First-principles data

Ta₂MnSi₄N₉ (#156) by r2SCAN → bandwidth of hyperbolic dispersion 0.00 eV, chroma C* 8, L* 53, a* -4, color coordinate b* -8, lowest principal plasma energy 0.03 eV
PdNa₃ (#62) by r2SCAN → bandwidth of hyperbolic dispersion 0.00 eV, chroma C* 2, L* 84, a* -1, color coordinate b* 2, lowest principal plasma energy 3.73 eV
In₄AuLa (#63) by r2SCAN → bandwidth of hyperbolic dispersion 0.00 eV, chroma C* 1, L* 83, a* 1, color coordinate b* 0.0, lowest principal plasma energy 3.80 eV
Ba₂Na₃N (#164) by r2SCAN → bandwidth of hyperbolic dispersion 0.00 eV, chroma C* 31, L* 66, a* 24, color coordinate b* 19, lowest principal plasma energy 1.49 eV
RhTe₂ (#58) by r2SCAN → bandwidth of hyperbolic dispersion 0.00 eV, chroma C* 8, L* 72, a* 0.00, color coordinate b* -8, lowest principal plasma energy 3.77 eV
Y3N2F2 (Cmcm) by r2SCAN+D4 → bandwidth of hyperbolic dispersion 0.42 eV, chroma C* 13, L* 38, a* 9, color coordinate b* -10, lowest principal plasma energy 0.99 eV
YC (#12) by r2SCAN+rVV10 → bandwidth of hyperbolic dispersion 0.00 eV, chroma C* 5, L* 68, a* 2, color coordinate b* 5, lowest principal plasma energy 2.72 eV
Al₅Ga (#194) by r2SCAN → bandwidth of hyperbolic dispersion 0.00 eV, chroma C* 1, L* 97, a* 0.00, color coordinate b* 1, lowest principal plasma energy 9.92 eV
Lu₃GeS₂ (#15) by r2SCAN → bandwidth of hyperbolic dispersion 0.00 eV, chroma C* 3, L* 62, a* 1, color coordinate b* -2, lowest principal plasma energy 4.24 eV
SrPd3Ag2 (P6/mmm) by r2SCAN → bandwidth of hyperbolic dispersion 0.00 eV, chroma C* 2, L* 79, a* 1, color coordinate b* 2, lowest principal plasma energy 4.11 eV
Ba2Mg17 (R-3m) by r2SCAN → bandwidth of hyperbolic dispersion 0.00 eV, chroma C* 0.0, L* 91, a* 0.00, color coordinate b* 0.0, lowest principal plasma energy 3.16 eV
AlZnCuAgSe₄ (#156) by r2SCAN+rVV10 → bandwidth of hyperbolic dispersion 0.30 eV, chroma C* 7, L* 52, a* 1, color coordinate b* -7, lowest principal plasma energy 0.11 eV
Rh₃NiSi₈ (#221) by r2SCAN → bandwidth of hyperbolic dispersion 0.00 eV, chroma C* 9, L* 72, a* 6, color coordinate b* 7, lowest principal plasma energy 4.27 eV
Ba2TaO4 (Pnma) by r2SCAN → bandwidth of hyperbolic dispersion 0.00 eV, chroma C* 2, L* 41, a* 2, color coordinate b* 1, integrated solar absorptance A_sol of an optically flat surface 85 %
MgBiEr₃Se₃ (#221) by r2SCAN+rVV10 → bandwidth of hyperbolic dispersion 0.00 eV, chroma C* 18, L* 43, a* 10, color coordinate b* -15, lowest principal plasma energy 4.51 eV
AlK₆O₃ (#2) by r2SCAN → bandwidth of hyperbolic dispersion 0.31 eV, chroma C* 90, L* 86, a* -2, color coordinate b* 90, lowest principal plasma energy 0.51 eV